Q: What does PBE0-D3(BJ)//ωB97X-D3(BJ) give for the vapor-phase conversion of WF<sub>6</sub> to W(N(CH<sub>3</sub>)<sub>2</sub>)F<sub>5</sub> by protonolysis with HN(CH<sub>3</sub>)<sub>2</sub> (byproduct HF) (remark: the same calculation in ωB97M-V missed its lab check on transition metals' reaction enthalpies)?
A: The enthalpy change from reactants to products at 298 K is 12.5 kJ/mol.